Simulation summary

Calculations on the recoil ejection of HfF5 from the surface of rearranged form of amorphous HfO2 with F, then modified (added HF: 6.7 per nm²) (outward normal recoil on the HfF5 moiety as a whole, bridging ligands shared with neighbours included, surface coordination 2 Hf-F/3 F-Hf, Hf 1.62 Å down from the highest atom, 1.19 nm² surface cell, 0 K) with PBEsol on r2SCAN geometries (remark: not checked against measurements; a learned potential made the glass) yield an unrelaxed removal energy of neutral HfF5 (all atoms fixed) of 11.95 eV.